r²SCAN+rVV10 predicts that a KZnF3(110)/Y2Ti2O7(110) junction has a work of separation of 0.909 J/m², a shortest distance across of 1.86 Å and an interface dipole of 0.334 eV. r²SCAN+rVV10 gives a Ti3AlN(111)/GaF3(0001) junction, fit 2 (remark: this method failed a lab check: work of separation) a work of separation of 3.49 J/m². r²SCAN+rVV10 gives Fm-3m Co2FeAl(100) on I4/mmm SnF4(001) (remark: this method failed a lab check: work of separation) a work of separation of 1.40 J/m². r²SCAN+rVV10 predicts that a hexagonal Co(0001)/Ta2C(0001) junction has a work of separation of 5.45 J/m², a shortest distance across of 2.51 Å and a contact potential of 0.264 eV. r²SCAN+rVV10 predicts that Pm-3m LaAlO3(110) on Fd-3m Si(110) has a work of separation of 2.11 J/m², a shortest distance across of 1.75 Å and an interface dipole of -2.55 eV. r²SCAN+rVV10 predicts that a SrF2(111)/RbLuSe2(0001) junction has a work of separation of 0.223 J/m², a shortest distance across of 3.03 Å and an interface dipole of 0.760 eV. r²SCAN+rVV10 predicts that Fm-3m ZrB12(110) on Fm-3m MgO(100) (remark: this method failed a lab check: work of separation) has a work of separation of 1.06 J/m². r²SCAN+rVV10 gives a BaSnO3(100)/Ba3In2O6(001) junction a work of separation of 3.01 J/m², a shortest distance across of 2.02 Å and an interface dipole of 1.12 eV. r²SCAN+rVV10 predicts that a tetragonal ZrO2(101)/YVO4(100) junction has a work of separation of 1.25 J/m², a shortest distance across of 2.10 Å and an interface dipole of -0.336 eV. r²SCAN+rVV10 gives a Si(100)/CuBSe2(101) junction a work of separation of 1.51 J/m², a shortest distance across of 2.21 Å and an interface dipole of 0.399 eV. r²SCAN+rVV10 predicts that Fm-3m BaF2(110) on I-42m Cu2CdGeTe4(110) has a work of separation of 0.453 J/m², a shortest distance across of 2.00 Å and an interface dipole of -1.49 eV. r²SCAN+rVV10 predicts that a ZnGeN2(010)/Ta3N5(110) junction has a work of separation of 1.77 J/m², a shortest distance across of 1.88 Å and an interface dipole of 0.429 eV. r²SCAN+rVV10 gives an Ir(110)/SnO2(100) junction (remark: this method failed a lab check: work of separation) a work of separation of 2.36 J/m². r²SCAN+rVV10 predicts that a BaMoO3(100)/MgO(100) junction (remark: this method failed a lab check: work of separation) has a work of separation of 2.40 J/m². r²SCAN+rVV10 gives a Ca(111)/Er(0001) junction a work of separation of 1.52 J/m², a shortest distance across of 3.39 Å and a contact potential of -0.396 eV. r²SCAN+rVV10 predicts that a Na2Se(111)/KPrS2(0001) junction has a work of separation of 0.604 J/m², a shortest distance across of 2.90 Å and an interface dipole of 2.47 eV. r²SCAN+rVV10 predicts that a WO3(001)/GdTaO4(001) junction has a work of separation of 1.15 J/m², a shortest distance across of 1.94 Å and an interface dipole of -0.424 eV. r²SCAN+rVV10 gives a KLuS2(0001)/ThO2(111) junction a work of separation of 0.228 J/m², a shortest distance across of 2.86 Å and an interface dipole of -0.140 eV. r²SCAN+rVV10 gives a SrSe(100)/KGa3(112) junction a work of separation of 0.473 J/m², a shortest distance across of 2.68 Å and an interface dipole of -0.226 eV. r²SCAN+rVV10 gives I4/mmm In(001) on I-42d CuAlS2(110), fit 2 (remark: this method failed a lab check: work of separation) a work of separation of 0.523 J/m². r²SCAN+rVV10 gives an YB2(10-10)/TaTe2(20-1) junction a work of separation of 1.80 J/m², a shortest distance across of 3.19 Å and a contact potential of -1.86 eV. r²SCAN+rVV10 predicts that a BaNbO3(100)/Ti5Si4(001) junction has a work of separation of 2.60 J/m², a shortest distance across of 1.87 Å and a contact potential of -0.963 eV. r²SCAN+rVV10 predicts that a Pd(100)/ScAs(100) junction has a work of separation of 3.32 J/m², a shortest distance across of 2.65 Å and a contact potential of 0.855 eV. r²SCAN+rVV10 predicts that two-layer SnSb2Te4 (remark: this method failed a lab check: work of separation) has a work of separation of 0.328 J/m². r²SCAN+rVV10 predicts that P63/mmc TaS2(0001) on Fm-3m BaO(100) (remark: this method failed a lab check: work of separation) has a work of separation of 0.719 J/m². r²SCAN+rVV10 predicts that a SrTiO3(110)/cubic ZnS(110) junction has a work of separation of 1.06 J/m², a shortest distance across of 2.02 Å and an interface dipole of -1.25 eV. r²SCAN+rVV10 gives a BaO(100)/La4Ti3O12(0001) junction, fit 2 a work of separation of 1.13 J/m², a shortest distance across of 2.26 Å and an interface dipole of -0.900 eV. r²SCAN+rVV10 predicts that a ZnSe(110)/orthorhombic SrZrO3(001) junction has a work of separation of 1.11 J/m², a shortest distance across of 1.95 Å and an interface dipole of 1.77 eV. r²SCAN+rVV10 predicts that a Nd2O3(01-11)/trigonal La2O3(01-11) junction has a work of separation of 2.08 J/m², a shortest distance across of 2.32 Å and an interface dipole of 0.151 eV. r²SCAN+rVV10 predicts that an AlP(110)/NdGaO3(001) junction, fit 2 has a work of separation of 2.03 J/m², a shortest distance across of 1.80 Å and an interface dipole of 1.75 eV. r²SCAN+rVV10 predicts that Sn-terminated Zr2SnC(0001) covered by Ru(0001) has a work of separation of 3.71 J/m², a work of adhesion (at most twice the metal's surface energy) of 3.71 J/m², a contact angle of 81.7 degrees and a spacing of 2.30 Å. r²SCAN+rVV10 gives an AlInAs2(100) [zincblende (110)]/rhombohedral InSe(0001) junction a work of separation of 0.208 J/m², a shortest distance across of 3.42 Å and an interface dipole of 0.00161 eV.